Simulation summary

## orthorhombic Ti<sub>3</sub>Ta<sub>5</sub>C<sub>8</sub> [#21], Nb<sub>Ti</sub> (site 2 of 2), 1 out of 6
r2SCAN+D3(BJ)-ATM+SOC results
density of electronic states g(E) within roughly 0.4 eV on either side of the Fermi level: 0.295 states/eV per atom